Simulation summary

| formula | symmetry | system | functional | result |
|---|---|---|---|---|
| hexagonal CeFS | P6<sub>3</sub>/mmc | - | r²SCAN | density of states within about 0.2 eV of the Fermi energy 1.793 states/eV per atom; spin polarization P close to the Fermi level 99.99 %; max. atomic spin moment m<sub>s</sub> 0.962 μ_B |
| monoclinic Hf<sub>2</sub>OZr | Cc | ε<sub>biax</sub> = +0.5% in the (001) plane | r²SCAN+D3(BJ) | density of states within about 0.2 eV of the Fermi energy 0.303 states/eV per atom; elastic strain energy 0.820 meV per atom; average in-plane normal stress (+ tensile, − compressive) 1.476 GPa |
| TiZrCN | R3m | -2.4% uniaxial strain along [1-100], other dimensions held | HSE06 | density of states within about 0.2 eV of the Fermi energy 0.237 states/eV per atom; Fermi velocity averaged over the Fermi surface 8.283 10⁵ m/s |
| monoclinic ordered Ba<sub>0.5</sub>Ca<sub>0.5</sub>N<sub>2</sub> | C2 | applied [001]–[010] shear of +3% | PBEsol | density of states within about 0.2 eV of the Fermi energy 0.432 states/eV per atom; elastic strain energy 1.602 meV per atom; σ<sub>shear</sub> 1.117 GPa |
| RbCd4P2Bi | R-3m | - | PBEsol | density of states within about 0.2 eV of the Fermi energy 0.146 states/eV per atom |
| orthorhombic Al<sub>3</sub>Hf<sub>4</sub>Ti | Fmmm | +4.5% biaxial strain parallel to (001), zero out-of-plane strain | r²SCAN | density of states within about 0.2 eV of the Fermi energy 1.006 states/eV per atom; average in-plane normal stress (+ tensile, − compressive) 9.516 GPa |
| orthorhombic Au<sub>2</sub>GaSn<sub>2</sub> | Cmc2<sub>1</sub> | - | HSEsol | density of states within about 0.2 eV of the Fermi energy 0.216 states/eV per atom |
| orthorhombic B<sub>4</sub>Nb<sub>3</sub> | Immm | ε<sub>biax</sub> = +1% in the (100) plane | HSE06 | density of states within about 0.2 eV of the Fermi energy 0.262 states/eV per atom; elastic strain energy 4.147 meV per atom; average in-plane normal stress (+ tensile, − compressive) 6.312 GPa |
| hexagonal BaGa<sub>2</sub>Ir | P6<sub>3</sub>/mmc | - | LDA | density of states within about 0.2 eV of the Fermi energy 0.770 states/eV per atom |
| CoPtNiSi3 | Pmm2 | under uniaxial strain of -2.4% in the [100] direction | LDA | density of states within about 0.2 eV of the Fermi energy 0.555 states/eV per atom |
| tetragonal Co<sub>4</sub>CuSn<sub>5</sub> | P4/mmm | - | PBEsol | density of states within about 0.2 eV of the Fermi energy 0.778 states/eV per atom; spin polarization P close to the Fermi level -48.83 %; max. atomic spin moment m<sub>s</sub> 0.675 μ_B |
| orthorhombic Al<sub>2</sub>Pd<sub>5</sub>Zn | Cmmm | - | HSE06 | density of states within about 0.2 eV of the Fermi energy 0.152 states/eV per atom |
| rhombohedral AlBZr<sub>2</sub> | R-3m | - | r²SCAN+rVV10 | density of states within about 0.2 eV of the Fermi energy 0.538 states/eV per atom; Fermi velocity averaged over the Fermi surface 4.149 10⁵ m/s |
| Ba4RhAu | C2/m | - | HSE06 | density of states within about 0.2 eV of the Fermi energy 0.491 states/eV per atom |
| TiCu2Al | Fm-3m | +2.4% biaxial strain in the (111) plane | TM | density of states within about 0.2 eV of the Fermi energy 0.439 states/eV per atom; Fermi velocity averaged over the Fermi surface 4.851 10⁵ m/s |
| orthorhombic Ge<sub>2</sub>La<sub>4</sub>SSe | Cmmm | at a pressure of 0.5 GPa | SCAN | density of states within about 0.2 eV of the Fermi energy 0.240 states/eV per atom |
| tetragonal CuRh<sub>3</sub>Sc<sub>4</sub> | P4/mmm | - | r²SCAN | density of states within about 0.2 eV of the Fermi energy 0.445 states/eV per atom |
| monoclinic PtS<sub>3</sub>SeV | Pm | - | rev-vdW-DF2 | density of states within about 0.2 eV of the Fermi energy 0.328 states/eV per atom; spin polarization P close to the Fermi level 59.38 %; max. atomic spin moment m<sub>s</sub> 0.991 μ_B |
| orthorhombic HfNZr<sub>2</sub> | Immm | ε<sub>biax</sub> = +1.5% in the (001) plane | SCAN | density of states within about 0.2 eV of the Fermi energy 0.515 states/eV per atom; Fermi velocity averaged over the Fermi surface 3.836 10⁵ m/s |
| orthorhombic ordered Ge<sub>1.5</sub>Si<sub>1.5</sub>C | Pmm2 | ε_[001] = -2.4%, uniaxial | PBEsol | density of states within about 0.2 eV of the Fermi energy 0.051 states/eV per atom; elastic strain energy 4.128 meV per atom; σ (uniaxial, tension positive) -3.441 GPa |
| trigonal Hf<sub>2</sub>S<sub>4</sub>SnTe<sub>2</sub> | P3m1 | ε<sub>biax</sub> = -2.4% in the (0001) plane | LDA | density of states within about 0.2 eV of the Fermi energy 0.312 states/eV per atom |
| orthorhombic Co<sub>4</sub>Cu<sub>3</sub>Fe | Pmmm | - | PBEsol | density of states within about 0.2 eV of the Fermi energy 0.984 states/eV per atom; spin polarization P close to the Fermi level -64.33 %; max. atomic spin moment m<sub>s</sub> 2.581 μ_B |
| trigonal Al<sub>2</sub>NbNi<sub>2</sub>Pt<sub>3</sub> | P3m1 | - | PBEsol | density of states within about 0.2 eV of the Fermi energy 0.525 states/eV per atom |
| orthorhombic AuPd<sub>3</sub> | Cmmm | at a pressure of 4.5 GPa | r²SCAN | density of states within about 0.2 eV of the Fermi energy 1.373 states/eV per atom; Fermi velocity averaged over the Fermi surface 2.837 10⁵ m/s |